Computed values

compound  theory  DOS near EF (about ±0.4 eV) [states/eV per atom]
C15 TaV2  WC  1.363